Calculated properties

compound; space group; method; energy of formation [eV/atom]
NdCoSb2; P4/nmm; r²SCAN; -0.7